Simulation summary

- CrBi3O7 in C2221: r2SCAN+U shifted to the HSE06 gap refractive index n along [100] at λ = 589 nm 1.71, n (E ∥ b, λ = 589 nm) 1.67, real part of the refractive index for E ∥ c at 589 nm 1.58
- WMg2CaO6 in R3: r2SCAN shifted to the HSE06 gap index of refraction at 589 nm for light polarized perpendicular to the c-axis 2.03, real part of the refractive index for E ∥ c at 589 nm 2.00
- MnIBr in P21/c: r2SCAN+U+rVV10 shifted to the HSE06 gap n(589 nm) nearly ⊥ bc 2.09, n (E ∥ b, λ = 589 nm) 2.14, refractive index at 589 nm at 3° to the c axis 2.15
- GdLuP2O8 in I-4m2: r2SCAN shifted to the HSE06 gap index of refraction at 589 nm for light polarized perpendicular to the c-axis 1.70, real part of the refractive index for E ∥ c at 589 nm 1.77
- Ge4As2Te7 in R-3m: r2SCAN+rVV10 shifted to the HSE06 gap index of refraction at 589 nm for light polarized perpendicular to the c-axis 4.01, real part of the refractive index for E ∥ c at 589 nm 4.26
- ReLi3H6 in Cmc21: r2SCAN shifted to the HSE06 gap refractive index n along [100] at λ = 589 nm 2.28, n (E ∥ b, λ = 589 nm) 2.31, real part of the refractive index for E ∥ c at 589 nm 2.39
- MoBr2Cl3 in P-1: r2SCAN+U+rVV10 shifted to the HSE06 gap refractive index at 589 nm at 16° to the c axis 1.84, principal refractive index at 589 nm (37° from a) 2.32, refractive index n at 10° from [010] (λ = 589 nm) 3.12
- Np3BiNa4S8 in R-3m: r2SCAN shifted to the HSE06 gap index of refraction at 589 nm for light polarized perpendicular to the c-axis 2.74, real part of the refractive index for E ∥ c at 589 nm 2.52
- beta-cobalt oxyhydroxide: r2SCAN+U shifted to the HSE06 gap index of refraction at 589 nm for light polarized perpendicular to the c-axis 2.29, real part of the refractive index for E ∥ c at 589 nm 2.25
- Lu2Si2O7 (lutetium pyrosilicate) in P-1: r2SCAN shifted to the HSE06 gap refractive index at 589 nm at 38° to the c axis 1.80, refractive index n at 17° from [010] (λ = 589 nm) 1.81, principal refractive index at 589 nm (40° from a) 1.83
- Co(CH4N2S)2(SCN)2 in P-1: r2SCAN+rVV10 shifted to the HSE06 gap principal refractive index at 589 nm (35° from a) 1.73, refractive index n at 36° from [010] (λ = 589 nm) 1.88, refractive index at 589 nm at 33° to the c axis 2.21
- BiBa2Li2P in P-6m2: r2SCAN shifted to the HSE06 gap + spin-orbit coupling index of refraction at 589 nm for light polarized perpendicular to the c-axis 3.48, real part of the refractive index for E ∥ c at 589 nm 3.97